DFT results

* (100)-oriented Co2ZrSi2 surface in I4/mmm, d_slab = 7.4 Å: PBEsol density of states within about 0.2 eV of the Fermi level 1.024 states/eV per atom
* Ag2IBr in P4/mmm: PBEsol volume 24.9 Å³ per atom
* BaSrF2I2 in P21/m, S_F defect (next to 1 Ba, 2 F and 2 Sr), 1/8 substitution: PBEsol lattice constant a 8.066 Å, lattice constant b 4.594 Å, lattice constant c 11.06 Å, mean distance from the doped site to its 5 nearest neighbours 3.059 Å, change in volume per atom -0.829 %
* (111)-oriented alpha-Sn surface in Fd-3m, H-terminated 3.8 Å slab: PBEsol calculated band gap 0.64 eV; vs lab value: bulk Sn (α (gray tin), Fd-3m): band gap = 0.0 eV (zero-gap)
* V2MnGaO6 in R3: PBEsol volume 9.9 Å³ per atom
* In2Ga2Se3Te in P1, P substituting for Se (site 1 of 3), under +1% of biaxial strain in the (100) plane (on the ordered crystal's own axes), 1 in 12: PBE+D3(BJ) lattice constant a 4.029 Å, lattice constant b 6.995 Å, lattice constant c 8.285 Å, mean distance from the doped site to its 3 nearest neighbours 2.443 Å, change in volume per atom -1.669 %
* (11-20)-oriented ilmenite-type MgSnO3 surface in R-3, d_slab = 10.7 Å: LDA electron affinity 5.90 eV
* (100)-oriented CoPtGeSi surface in Pmn21, d_slab = 5.2 Å: optB86b-vdW work function 4.92 eV
* (010)-oriented Mo2GeSi3 surface in Amm2, d_slab = 9.1 Å: PBE work function 4.19 eV
* GeSi3 in P3m1: PBE lattice constant a 3.896 Å, lattice constant c 6.436 Å
* SiGe in P1, Bi_Ge defect (site 4 of 4), 1/16 substitution: GFN1-xTB (tight binding) calculated gap between filled and empty levels 0.000 eV
* Sr2NF, (11-20) film, about 8 Å thick ({110} on the underlying cubic axes), with Cl for the outermost F: PBE electron affinity 1.78 eV